r²SCAN+U predicts that α-manganese sulfate has a formation energy of a surface O vacancy of 2.38 eV.
r²SCAN gives a neutral Se monovacancy (VSe) in tetragonal AlCuMg2Se4 [#82] (selenium chemical potential at its upper limit) a defect formation enthalpy ΔH_f of 3.91 eV.